Computed values

1. reaction NiH(tmeda)Cl* → Ni(tmeda)Cl* + H* on Al-terminated NiAl(100), tmeda: tetramethylethylenediamine: harmonic transition-state theory on RPBE//rev-vdW-DF2 base-10 logarithm of the forward reaction rate constant in s⁻¹ at 200 °C 8.6, base-10 logarithm of the forward reaction rate constant in s⁻¹ at 300 °C 9.5, base-10 logarithm of the forward reaction rate constant in s⁻¹ at 400 °C 10.1, log10 of the backward rate constant in site⁻¹ s⁻¹ at 300 °C and unit coverages 9.5
2. AlN(10-10), with one F on each top Al and one H on each top N, B atom (in BCl2; bonded to 2 Cl, and to F of the surface) of reacted BCl3 (split into BCl2F (with F from the slab, with no bond to the surface) and Cl (on Al)), coverage 1.08 per nm²: r²SCAN ΔSCF on r²SCAN+rVV10 geometries (remark: not checked against measurements; other products may be lower) boron 1s core-electron binding energy shift (ΔCEBE) from B bonded to 3 Cl in gaseous BCl3 0.29 eV, initial-state B 1s chemical shift referenced to B bonded to 3 Cl atoms in the free BCl3 molecule 0.66 eV, final-state contribution to the B 1s core-level shift relative to B bonded to 3 Cl in gas-phase BCl3 -0.37 eV
3. H2* → 2 H* on Al-terminated RuAl(100) with 5.6 I atoms per nm² preadsorbed, periodic surface cell of 1.07 square nanometres: harmonic transition-state theory on rev-vdW-DF2 (remark: this method missed its lab check on clean surfaces' barriers; a stray imaginary mode, so a lower structure may lie near) base-10 logarithm of the forward reaction rate constant in s⁻¹ at 200 °C 0.3, base-10 logarithm of the forward reaction rate constant in s⁻¹ at 300 °C 1.9, base-10 logarithm of the forward reaction rate constant in s⁻¹ at 400 °C 3.0
4. non-crystalline Ga-Zn oxide of metal composition Ga:Zn = 1:5, O atom (of a hydroxyl; neighbours Zn at 1.92 Å (which has 4 O), Zn at 1.95 Å (4 O); H at 0.991 Å; 0.99 Å from the defect) at interstitial H (charge +1; as a hydroxyl; nearest metals Zn at 2.5 Å, Zn at 2.5 Å, Zn at 2.6 Å, Zn at 2.8 Å and Zn at 2.9 Å): r2SCAN (remark: not checked against measurements; a learned potential made the glass; includes a lasting rearrangement of the glass; without the cell's charged background, about 0.2 eV higher per unit of positive charge; with the core hole its sign may differ) initial-state O 1s core-level binding energy shift relative to the O average in the defect-free film 0.40 eV, initial-state ΔBE(O 1s) vs. the same atom without the defect 0.95 eV
5. cadmium telluride, Pd_{Cd}, total magnetic moment 2 μB for q = 0 and 1 μB for q = -1: HISS (remark: such values missed their lab check) energy released on relaxing charge state 0 from the equilibrium geometry of charge state -1 to its own 0.21 eV, Huang–Rhys factor on the q = 0 potential energy surface, starting from the q = -1 structure 24, ħΩ (charge 0, 0/-1 configuration coordinate) 8 meV, energy released on relaxing charge state -1 from the equilibrium geometry of charge state 0 to its own 0.22 eV, Huang–Rhys factor on the q = -1 potential energy surface, starting from the q = 0 structure 24, ħΩ (charge -1, 0/-1 configuration coordinate) 8 meV
6. Cl-for-H exchanged 4H-SiC(0001) (12.2 per nm²) starting from one H on every top Si, removal of one surface atom as SiCl4(g), in-plane supercell area: 0.98 nm2: RPBE//r²SCAN+rVV10 (remark: not checked against measurements; a rebuilt layer, which a real surface needn't reach; an upper bound; on the hexagonally stacked one of this polytype's two terraces) lowest removal energy found among the sites, with any ligands supplied by the surface 2.90 eV
7. Zn2SiO4 (amorphous), reaction Si-O + NH3 → Si-NH2 + H-O of one molecule with one Si-O bond, at one typical 1.63 Å bond of the attacked SiO4 unit, leaving O shared by 1 Si and 2 Zn, its other bonds at 124° and 129° to this one: r²SCAN+rVV10 (remark: a learned potential made the glass; other bonds change too; the attacked bond doesn't fully break; counted from a lower form of the glass) ΔE_ZPE at the TS (vs. free gas + empty glass) 0.06 eV, zero-point contribution to the energy of reaction (referenced to the isolated molecule and pristine glass) 0.14 eV
8. solid Y(C11H21Si2)3 (C11H21Si2 has SMILES C[Si](C)(C)c1cc[c-]([Si](C)(C)C)c1), molecular crystal, space group P21/c, Z = 4 in the primitive cell: PBE0-D4//rev-vdW-DF2 (remark: the same calculation in rev-vdW-DF2 missed its lab check on differences between like compounds) electronic sublimation energy (no vibrational corrections) 153.4 kJ/mol, subl. enthalpy (298 K, ΔE_static − 2RT approximation) 148.4 kJ/mol, D4 dispersion correction to the static sublimation energy 192.1 kJ/mol
9. amorphous In-Ga-Zn oxide (In:Ga:Zn = 2:1:1), O atom (bonded to 1 In and 2 Ga; to 2 In and 2 Ga without the defect; 2.60 Å from the defect) at an O vacancy holding two H (charge +2; as one H on metal and a hydroxyl; the missing O was bonded to 1 In, 2 Ga and 1 Zn; nearest metals Ga at 1.7 Å, Zn at 2.0 Å, In at 2.2 Å, Ga at 2.9 Å and In at 3.8 Å): LAK on r²SCAN geometries (remark: such values missed their lab check; a learned potential made the glass) electric quadrupole coupling constant C_Q of the O-17 nucleus -4.19 MHz
10. adsorbed cyclo-CH2CH2CH2CH2CH2CH2CHCH on the (100) surface of rhodium: optB88-vdW//rev-vdW-DF2 (remark: the same calculation in rev-vdW-DF2 missed its lab check) E_ad (negative = bound) -1.83 eV, formation energy relative to CH4(g) and H2(g) 5.00 eV
11. HfO2(-111) (monoclinic, hydroxylated, 2.3 terminal OH nm⁻² + 2.3 bridging OH nm⁻²), S atom (bonded to C, and to Hf of the surface) of intact adsorbed COS, coverage 0.76 × 10¹⁴ cm⁻²: r²SCAN ΔSCF on r²SCAN+rVV10 geometries (remark: its lab check passed, but had no case like this; at best metastable, as a reacted form is lower) E_B(S 2p3/2) (adsorbate-free surface E_vac = 0, calibrated to one experimental line) 167.21 eV
12. perovskite BaTiO3 with 1 Ba replaced by Pb in a supercell of 8 formula units, relaxed to zero stress, R3m symmetry, referred to the pseudocubic cell with a ≤ b ≤ c: LDA (remark: the same calculation in PBEsol on the r2SCAN+rVV10 structure missed its lab check) ε_∞,aa 6.45, optical dielectric constant along the b axis 6.45, electronic (ion-clamped) permittivity along c 6.45